DFT results

Formula	Symmetry	Method	Result	observed
NiIBr	No. 62	r²SCAN+rVV10	volume per atom 25.4 Å³ per atom	-
AsTeI	No. 156	r²SCAN+rVV10	formation energy from the elements -0.12 eV atom⁻¹	-
RhYGe	No. 62	r2SCAN meta-GGA	min. plasma freq. over all directions 2.58 eV; maximum directional plasma frequency ω$_{p}$,max 3.50 eV; rms Fermi velocity 4.14 10⁵ m/s; electron mean free path–resistivity product λρ_0 22.9 10⁻¹⁶ Ω m²; resistivity × electron MFP, best axis 16.8 10⁻¹⁶ Ω m²; resistivity scaling figure of merit ρ$_{0}$ × λ (worst axis) 29.3 10⁻¹⁶ Ω m²	-
FeMnSiO$_{4}$	No. 4	r²SCAN+U	mass density 4.50 g/cm³; ΔE vs. competing phases 47 meV atom⁻¹	FeMnSiO4 (olivine, Pnma): density 4.249 g/cm³ (298 K, X-ray diffraction)
Al$_{2}$Cs$_{3}$H$_{5}$	No. 38	HSE06 hybrid DFT	formation energy from the elements -0.19 eV atom⁻¹	-
TaNCl	No. 11	r²SCAN+rVV10	magnetization M 0.00 μ_B/atom	-
VO	No. 63	r²SCAN+U	highest magnetic moment on any atom 2.11 Bohr magnetons; magnetic polarization J 0.00 T; energy of the lowest non-ferromagnetic order relative to the ferromagnetic state -508 meV per magnetic atom	-
Be$_{2}$MgH$_{6}$	No. 15	r2SCAN meta-GGA	formation energy from the elements -0.13 eV atom⁻¹	-